First-principles data

Compound & Symmetry & Method & Remark & Bulk modulus divided by modulus of rigidity & Longitudinal elastic wave velocity (v$_{l}$) [km/s] & v$_{t}$ [km/s] & Average speed of sound [km/s] & Debye temperature T$_{D}$ [K] & Theoretical minimum κ$_{L}$ [W/(m K)] \\
\hline
Ag2 Al2 Mg1 & No. 12 & r2SCAN & metallic, and in good metals electrons carry most of the heat & 2.92 & 4.66 & 2.26 & 2.54 & 292 & 0.76 \\
B6 Ni20 Zr3 & No. 225 & r2SCAN & metallic, and in good metals electrons carry most of the heat & 2.61 & 6.52 & 3.28 & 3.68 & 504 & 1.5 \\
Ag2 Ba4 Zn1 & No. 139 & r2SCAN & metallic, and in good metals electrons carry most of the heat & 1.96 & 2.57 & 1.42 & 1.58 & 139 & 0.26 \\
Au3 Pd12 Sb1 & No. 123 & r2SCAN & metallic, and in good metals electrons carry most of the heat & 4.16 & 4.15 & 1.77 & 2.00 & 238 & 0.68 \\
Al3 Au1 Sn2 Y3 & No. 189 & r2SCAN & metallic, and in good metals electrons carry most of the heat & 2.12 & 4.47 & 2.41 & 2.69 & 284 & 0.65 \\
BiTiNbO6 & P-31c & r2SCAN & - & 2.17 & 6.23 & 3.33 & 3.72 & 471 & 1.3 \\
Bi1 Ga1 Sn2 & No. 123 & r²SCAN+rVV10 & metallic, and in good metals electrons carry most of the heat & 6.15 & 2.79 & 1.02 & 1.16 & 116 & 0.30 \\
MgTe2 & Pnnm & r²SCAN+rVV10 & - & 2.10 & 3.67 & 1.98 & 2.21 & 212 & 0.44 \\
sanguite (KCuCl$_{3}$) & - & r²SCAN+rVV10 & - & 1.92 & 3.57 & 1.98 & 2.21 & 227 & 0.50 \\
La3BO3N2 & Pnma & r2SCAN & - & 2.34 & 5.70 & 2.97 & 3.32 & 406 & 1.1 \\
C$_{15}$H$_{26}$Br$_{2}$N$_{2}$Zn & No. 1 & r²SCAN+rVV10 & - & 2.16 & 3.26 & 1.75 & 1.95 & 281 & 0.88 \\
meisserite (Na$_{5}$UO$_{2}$(HSO$_{4}$)(SO$_{4}$)$_{3}$·H$_{2}$O) & - & r2SCAN & - & 1.94 & 4.28 & 2.37 & 2.64 & 339 & 0.94 \\
Cr1 Se4 Ti1 & No. 10 & r²SCAN+rVV10 & metallic, and in good metals electrons carry most of the heat & 1.89 & 3.62 & 2.02 & 2.25 & 242 & 0.56 \\
Cs2 H6 In1 Na1 & No. 225 & r2SCAN & - & 1.38 & 3.43 & 2.08 & 2.30 & 265 & 0.63 \\
Al1 S3 Te1 & No. 14 & r²SCAN+rVV10 & - & 1.56 & 3.53 & 2.07 & 2.30 & 234 & 0.50 \\
Ba1 Mo1 N2 O1 & No. 20 & r2SCAN & - & 1.80 & 5.61 & 3.17 & 3.53 & 432 & 1.1 \\
Co1 O6 Rh1 Y2 & No. 14 & r²SCAN+U & - & 2.31 & 7.13 & 3.74 & 4.18 & 563 & 1.7 \\
Al1 Co2 In1 Mn2 Ni2 & No. 115 & r2SCAN & metallic, and in good metals electrons carry most of the heat & 1.75 & 5.96 & 3.39 & 3.77 & 482 & 1.3 \\
PrMg2Ni9 & R-3m & r2SCAN & metallic, and in good metals electrons carry most of the heat & 2.11 & 5.59 & 3.01 & 3.36 & 422 & 1.1 \\
C$_{14}$H$_{12}$CuN$_{4}$O$_{4}$ & No. 15 & r²SCAN+rVV10 & - & 2.14 & 4.41 & 2.36 & 2.64 & 368 & 1.1 \\
Ba1 O10 P2 V2 & No. 14 & r²SCAN+U & - & 2.55 & 5.56 & 2.82 & 3.16 & 400 & 1.1 \\
Ca1 Sr4 Te5 & No. 139 & r²SCAN+rVV10 & - & 1.57 & 3.82 & 2.25 & 2.49 & 224 & 0.42 \\
TiCo6Al5 & Cmmm & r2SCAN & metallic, and in good metals electrons carry most of the heat & 1.45 & 7.34 & 4.40 & 4.87 & 638 & 1.7 \\
Fe1 Ta1 Te2 & No. 8 & r²SCAN+rVV10 & - & 2.12 & 2.99 & 1.61 & 1.79 & 184 & 0.41 \\